First-principles data

Formula & Case & Functional & Remark & Activation barrier (from the adsorbed state) [eV] & Transition-state energy (relative to the separated reactants) [eV] & Reverse barrier (from the adsorbed products) [eV] & Overall barrier (largest rise from any state to a later one, desorption included) [eV] \\
\hline
β-Si$_3$N$_4$(0001) bearing 6.0 NH$_2$ groups and 6.0 NH groups per nm² & reaction Cr(CO)6 → Cr(CO)5* + CO (neutral ligand's displacement), cell cross-section 1.50 nm² parallel to the surface & rev-vdW-DF2//r2SCAN+rVV10 & not checked against measurements & 1.57 & 1.24 & 0.87 & 1.57 \\
α-cristobalite SiO2(101) with 4.9 single silanols per nm² & reaction O-Zr(NMe2)3* + H2S → O-Zr(NMe2)2(SH)* + HNMe2 (co-reactant's ligand exchange; following O-H* + Zr(NMe2)4 → O-Zr(NMe2)3* + HNMe2; the grafted Zr is bonded to one O and one OH of the surface), 1.63 nm² cell & r2SCAN+rVV10 & this method missed its lab check on barriers; the starting surface has a lower form & 0.19 & -0.31 & 0.85 & 1.01 \\